At the transition-state theory on r2SCAN+rVV10 (no better than guessing on published processes) level, the initial uptake of SiH2I2 with no inhibitor on bare W(110) surface versus an amorphous Si<sub>3</sub>N<sub>4</sub> surface with 4.3 NH<sub>2</sub> per nm² and 4.3 NH per nm² (precursor partial pressure 10 Pa) (remark: this method missed its lab check on sticking probabilities; first steps on ideal surfaces, not a film's selectivity; one patch of a glass that a learned potential made; the slab has a lower form; this approach missed its lab check on selectivity; uptake on W(110) may be too high) shows a decadic logarithm of the uptake rate ratio r(W(110))/r(Si<sub>3</sub>N<sub>4</sub>) at 250 °C of 1.6, a decadic logarithm of the uptake rate ratio r(W(110))/r(Si<sub>3</sub>N<sub>4</sub>) at 400 °C of 2.5 and a decadic logarithm of the uptake rate ratio r(W(110))/r(Si<sub>3</sub>N<sub>4</sub>) at 550 °C of 3.1.